Simulation summary

Q: What does DD-PBE0 on HSE06 geometries give for a nearest-neighbor Si_C–Mg_C pair in carbon [Fd-3m] (charge +1, spin 1/2, about Cs symmetry, nucleus: C with 3 C at 1.52 to 1.54 Å and 1 Si at 1.82 Å, 3.0 Å from the atom with the most spin, mean of 2 alike) (remark: probably depends on the cell's size)?
A: The carbon-13 contact hyperfine coupling is 2.19 MHz, the b(¹³C) (where A∥ = a + 2b) is 2.72 MHz and the N↑ − N↓ in the atom's Voronoi cell is 0.020 electrons.

Q: What does PBEsol on HSE06 geometries give for a nearest-neighbor Cl_C–Al_Si pair in 4H-silicon carbide [P6₃mc] (4H polytype, charge +1, spin 1/2, on the hexagonal site of C and the hexagonal site of Si, about Cs symmetry, nucleus: C with 4 Si at 1.86 to 1.90 Å, 4.37 Å from the atom with the most spin, mean of 2 alike)?
A: The carbon-13 contact hyperfine coupling is 23.8 MHz, the b(¹³C) (where A∥ = a + 2b) is 0.92 MHz and the N↑ − N↓ in the atom's Voronoi cell is 0.012 electrons.